Computed values

clean Si(001)-2x1, one subsurface Ge just under the site, reaction PH3(g) → PH2* + H* (dissociative adsorption) at the two atoms of one dimer (bare Si and bare Si), 2.36 nm² cell; transition-state theory on rev-vdW-DF2//r²SCAN+rVV10 (remark: r2SCAN+rVV10 missed its lab check on barriers); log10 of the rate of crossing the barrier in s⁻¹ (from the gas at 1 Torr, per free site, 600 °C): 4.7; log10 of the rate of crossing the barrier in s⁻¹ (from the gas at 1 Torr, per free site, 800 °C): 4.3; log10 of the rate of crossing the barrier in s⁻¹ (from the gas at 1 Torr, per free site, 1000 °C): 4.1; log10 of the rate constant of crossing the barrier in s⁻¹ (from the adsorbed state, 400 °C): 7.9; log10 of the rate constant of crossing the barrier in s⁻¹ (from the adsorbed state, 600 °C): 9.0; log10 of the rate constant of crossing the barrier in s⁻¹ (from the adsorbed state, 800 °C): 9.7
Si(100)-(2×1), with one Cl on each dimer atom, etch step (*Si)2(*SiCl)Si• + BCl3(g) → (*Si)2(*SiCl)SiCl + BCl2(g) (the dangling bond taking Cl from BCl3), 1.18 nm² cell; transition-state theory on HSE06-D3(BJ)//r²SCAN+rVV10 (remark: this method missed its lab check on barriers; semilocal DFT tends to lower or remove radicals' barriers; the products lie above the transition state); log10 of the rate of crossing the barrier in s⁻¹ (from the gas at 1 Torr, per free site, 25 °C): -11.4; log10 of the rate of crossing the barrier in s⁻¹ (from the gas at 1 Torr, per free site, 250 °C): -5.4; log10 of the rate of crossing the barrier in s⁻¹ (from the gas at 1 Torr, per free site, 600 °C): -2.1; log10 of the rate constant of crossing the barrier in s⁻¹ (from the adsorbed state, 25 °C): -6.5; log10 of the rate constant of crossing the barrier in s⁻¹ (from the adsorbed state, 250 °C): 1.8; log10 of the rate constant of crossing the barrier in s⁻¹ (from the adsorbed state, 600 °C): 6.2
α-cristobalite SiO2(101) with 4.9 single silanols per nm², etch step (*CH2)SiF2(CH3) + HCl(g) → *CH3 + SiClF2(CH3)(g) (HCl breaking the last Si-C back bond), 1.63 nm² cell; transition-state theory on HSE06-D3(BJ)//r²SCAN+rVV10 (remark: r2SCAN+rVV10 missed its lab check on barriers); log10 of the rate of crossing the barrier in s⁻¹ (from the gas at 1 Torr, per free site, 25 °C): -22.4; log10 of the rate of crossing the barrier in s⁻¹ (from the gas at 1 Torr, per free site, 250 °C): -11.7; log10 of the rate of crossing the barrier in s⁻¹ (from the gas at 1 Torr, per free site, 600 °C): -6.0; log10 of the rate constant of crossing the barrier in s⁻¹ (from the adsorbed state, 25 °C): -19.7; log10 of the rate constant of crossing the barrier in s⁻¹ (from the adsorbed state, 250 °C): -6.0; log10 of the rate constant of crossing the barrier in s⁻¹ (from the adsorbed state, 600 °C): 1.2